Simulation summary

Within HSE06 on r²SCAN geometries, an O atom (bonded to 2 In, 1 Ga and 1 Zn; 3.09 Å from the defect) at an O vacancy holding one H (charge -1; as H on metal; the missing O was bonded to 2 In and 1 Zn; nearest metals Zn at 1.7 Å, In at 1.7 Å, In at 2.3 Å, Zn at 3.2 Å and In at 3.3 Å) in underdense amorphous InGaZnO<sub>4</sub> of density 5.53 g/cm³ (remark: such values missed their lab check; a learned potential made the glass; metals trap two of the electrons, and in HSE06 such forms are almost never as stable as charge +1) is found to have an oxygen-17 quadrupolar coupling C_Q of -3.37 MHz.